r2SCAN+rVV10 gives the reaction SiMe3(NHSiMe3) → SiMe3* + NHSiMe3* (with one of the surface's OH pulled off it and onto the Si, so that the unit has no bond to the surface; SiMe3(NHSiMe3) = hexamethyldisilazane) on OH-terminated amorphous HfO2 (6.7 OH nm⁻²) (in-plane cell area 1.19 nm²) (remark: this method missed its lab check on barriers; one patch of a glass that a learned potential made) an activation energy from the adsorbed state of 1.21 eV and an energy of the transition state with respect to the separated reactants of 0.10 eV.

rev-vdW-DF2//r2SCAN+rVV10 gives the reaction C5H9O2* → C5H9O* + O* at a full inhibitor layer of pivalic acid (bound by tBuCOOH → C5H9O2* + ½ H2; 3.9 per nm²) on TiN (100), bare (in-plane cell area 1.78 nm²) (remark: r2SCAN+rVV10 missed its lab check on layers' densities and losses) an Ea of 2.03 eV.

HSE06-D3(BJ)//r2SCAN+rVV10 gives the reaction F* + MoOCl4 → MoOFCl4* (bound by one of its O in the place of that F) on fluorine-functionalized amorphous SiO2 at a coverage of 4.1 F/nm² (in-plane cell area 1.45 nm²) (remark: r2SCAN+rVV10 missed its lab check on barriers; one patch of a glass that a learned potential made; the slab has a lower form) an activation energy from the adsorbed state of 1.69 eV and an energy of the transition state with respect to the separated reactants of 0.81 eV.

r2SCAN+rVV10 gives the reaction Si-H* + Ru(acac)2(CO)2 → Si-Ru(acac)(CO)2* + Hacac (Ru(acac)2(CO)2 = bis(acetylacetonato)dicarbonylruthenium) on Si(100)-(2×1), with one H on each dimer atom (2.36 nm² cell) (remark: this method missed its lab check on barriers; the saddle may be that of another motion) an activation energy from the adsorbed state of 1.53 eV and an energy of the transition state with respect to the separated reactants of 0.95 eV.

RPBE//r2SCAN+rVV10 gives the reaction Ru(tmm)(CO)3 → Ru(CO)3* + tmm* (Ru(tmm)(CO)3 = tricarbonyl(trimethylenemethane)ruthenium) on bare Cu(111) (0.88 nm² cell) (remark: r2SCAN+rVV10 missed its lab check on barriers; a lower, reacted state exists; crowded by its periodic images; the saddle covers only part of the step; the saddle may be that of another motion) an activation energy from the adsorbed state of 0.20 eV.

r2SCAN+rVV10 gives the reaction C7H18NSi* → CH2* + C6H16NSi* at a full inhibitor layer of (diethylamino)trimethylsilane (bound by SiMe3(NEt2) → SiC7H18N* + ½ H2; 2.0 per nm²) on clean W(110) surface (in-plane cell area 1.48 nm²) (remark: this method missed its lab check on layers' densities and losses) an Ea of 0.14 eV.